Calculated properties

Compound & Space group & System & Functional & Remark & Result & measured \\
\hline
Al3 Ba1 Fe1 & Pm-3m, #221 & Fe-site Cu (Cu_Fe), substitution level 1/7 & r2SCAN & - & lattice constant a 4.703 Å; avg. dopant–NN distance (6 neighbors) 2.448 Å; change in average atomic volume 1.106 % & - \\
B1 O3 Sb1 & - & Sb-site Zn (Zn_Sb) in a sheet, substitution level 1/6 & HSE06 & doubtful & ionization potential 7.0 eV & - \\
Ba4Rh2AuZn & P-6m2 & (11-20) surface, 6.8 Å film & HSE06 & - & WF 2.5 eV & - \\
Nb2 Ta8 Zr1 & C2/m, #12 & (0 0 1)-oriented surface, 14.3 Å thick film & r2SCAN & - & nearest-neighbor distance averaged over all atoms 2.789 Å; film thickness measured between the outermost atomic centers 13.26 Å; separation of the closest pair of atoms 2.696 Å & - \\
As4 Ca1 Co6 & P-6m2, #187 & Co-site Ir (Ir_Co) (11-fold site), substitution level 1/18 & rVV10 & - & N(E) within ~0.4 eV of E_F 0.699 states/eV per atom & - \\
Cd3 S1 Se1 Te1 & Cc, #9 & (0 1 0)-oriented surface, 7.5 Å thick film & r2SCAN & - & ionization potential 5.8 eV & - \\
Ca2ZnGa4Al3 & P-4m2 & - & HSE12 & - & N(E) within ~0.4 eV of E_F 0.163 states/eV per atom & - \\
As1 Fr1 H1 & C2/m, #12 & - & r2SCAN & - & calculated energy gap 0.7 eV & - \\
Co2 Ni5 Pt5 & C2/m, #12 & - & optPBE-vdW & - & N(E) within ~0.4 eV of E_F 1.343 states/eV per atom; spin polarization near the Fermi level -38.85 %; maximum atom-resolved spin moment 1.855 Bohr magnetons & - \\
Ir1 La1 Sn3 & I4mm, #107 & (1 0 0)-oriented surface, 7.1 Å thick film & HSE12s & - & calculated energy gap 0.0 eV & - \\
CuAu-ordered copper indium sulfide & P-4m2, #115 & In-site Te (Te_In), substitution level 1/8 & LDA & - & net spin magnetic moment per cell 0.988 Bohr magnetons; maximum atom-resolved spin moment 0.351 Bohr magnetons & - \\
Cu1 Ga1 Y2 & P4/mmm, #123 & (1 1 0)-oriented surface, 12.1 Å thick film & mBEEF & doubtful: it includes the strain energy of another functional's geometry & surface formation energy 1.1 J/m2 & - \\
lithium zirconate & Cmmm, #65 & (0 1 0)-oriented surface, 9.5 Å thick film & PBEsol & - & surface formation energy 0.6 J/m2 & - \\
B2 TiRu & Pm-3m & Ag substituting for Ti, 1 in 16 & PBEsol & - & N(E) within ~0.4 eV of E_F 0.363 states/eV per atom & - \\
Co1 Ni1 Pd1 Si6 & P3m1, #156 & neutral Pd on the Ni site (Pd_Ni), 36-atom simulation cell, with respect to the elemental phases & PBEsol & - & formation energy E_f 0.6 eV & - \\
hafnium titanate & P21, #4 & - & HSE06 & - & calculated largest energy gap near the Fermi level 4.248 eV; calculated E_LUMO − E_HOMO 4.248 eV & HfTiO4 (orthorhombic, Pbcn): optical gap 3.42 eV (nanostructure, nanocrystalline sputtered film, allowed indirect transition, optical transmission) \\
Cr2 Sn1 Te4 & I41/amd, #141 & neutral vacancy on the Te sublattice (V_Te), 28-atom simulation cell, with respect to the elemental phases & PBEsol & - & formation energy E_f 1.8 eV & - \\
Al3 Co2 & R-3m, #166 & - & MACE-MPA-0 (machine-learned potential) & - & elastic constant C44 51.26 GPa; ν_H 0.312; longitudinal sound velocity v_l (polycrystalline) 6.306 km/s; transverse acoustic velocity v_T in polycrystalline form 3.298 km/s; Debye characteristic temperature from elastic data 467.6 K & - \\
S1 Se7 Ta1 W3 & P3m1, #156 & neutral vacancy on the Se sublattice (V_Se) (site 6 of 7), 36-atom simulation cell, with respect to the elemental phases & rVV10 & - & formation energy E_f 3.0 eV & - \\
Co3 Mn4 Ni1 & Fmm2, #42 & - & MEAM (force field) & - & G_VRH 56.75 GPa; Young's modulus (Voigt–Reuss–Hill average) 153.2 GPa; highest Gamma-point phonon wavenumber of the calculated cell 259.3 cm⁻¹; energy of mixing ΔE_mix (reference states: MnCo and MnNi, both in space group Pmma) 0.742 meV/atom; ν_H 0.349; longitudinal sound velocity v_l (polycrystalline) 5.465 km/s & - \\
Ca1 In1 Pd1 & P31m, #157 & Pd-site Au (Au_Pd) (next to 3 Ca and 6 In), substitution level 1/9 & PBEsol & - & N(E) within ~0.4 eV of E_F 0.494 states/eV per atom & - \\
As2 Ga3 Sb1 & R3, #146 & neutral vacancy on the Ga sublattice (V_Ga) (site 1 of 4), 24-atom supercell & PBEsol & doubtful & net spin magnetic moment per cell 0.194 Bohr magnetons; maximum atom-resolved spin moment 0.025 Bohr magnetons & - \\
Ir3 Rh2 & I4/mmm, #139 & Rh-site Cu (Cu_Rh), substitution level 1/10 & LDA & - & N(E) within ~0.4 eV of E_F 1.110 states/eV per atom & - \\
Cd1 Mg1 S1 Se1 & Cm, #8 & neutral vacancy on the Mg sublattice (V_Mg) (next to 3 S and 1 Se), 36-atom simulation cell, with respect to the elemental phases & LAK & doubtful: it includes the strain energy of another functional's geometry & formation energy E_f 6.2 eV & - \\
Zr3TaNb2N6 & P3m1 & W substituting for Nb (site 2 of 2), 1 in 8 & PBEsol & - & N(E) within ~0.4 eV of E_F 0.328 states/eV per atom & - \\
Ga1 Nb1 O6 Sr2 & I4/m, #87 & (1 0 0)-oriented surface, 5.5 Å thick film & PBEsol & - & ionization potential 5.0 eV & - \\
Ag1 Ti3 & P4/nmm, #129 & - & HSE03 & - & N(E) within ~0.2 eV of E_F 0.894 states/eV per atom & - \\
Pt2 Rh2 Ti3 & C2/m, #12 & Pt-site Zn (Zn_Pt), substitution level 1/8 & HSE06 & - & ΔE_sub 1.2 eV & - \\
Ba2 Co1 S6 U1 & Fm-3m, #225 & neutral vacancy on the Co sublattice (V_Co), 40-atom supercell & r2SCAN & doubtful: the run may have ended in a false, metastable or unconverged electronic or spin state & N(E) within ~0.4 eV of E_F 0.536 states/eV per atom; spin polarization near the Fermi level 20.27 %; net spin magnetic moment per cell 0.731 Bohr magnetons; maximum atom-resolved spin moment 0.248 Bohr magnetons & - \\
Hf3 Si2 & - & (101)-oriented film, thickness t ≈ 8 Å & HSE06 & - & WF 3.7 eV & - \\
Mg1 Rh4 Zr3 & R-3m, #166 & (11-20)-oriented surface, 4.6 Å thick film & HSE03 & - & calculated energy gap 0.0 eV & - \\
Mo2 S8 Ta1 V1 & P3m1, #156 & neutral vacancy on the S sublattice (v_S) (site 6 of 8), 36-atom simulation cell, with respect to the elemental phases & rVV10 & - & formation energy E_f 3.0 eV & - \\